First-principles data

gas-phase reaction Fe(CO)4(PF3) → Fe(CO)3(PF3) + CO by ωB97M-V//PBE0-D3(BJ) (remark: this method missed its lab check; unsure, as CCSD(T) disagrees) -> reaction Gibbs free energy at 700 K and 1 bar 11 kJ/mol